When methoxo(methyl)bis(methylcyclopentadienyl)hafnium adsorbed on a-SiO₂ with a Si-CH₃ coverage of 4.1 nm⁻² (1.45 nm² cell) is calculated with optB88-vdW//r2SCAN+rVV10 (remark: not checked against measurements; one patch of a glass that a learned potential made; the slab may have a lower form), the molecular adsorption energy (negative if bound) is -0.97 eV.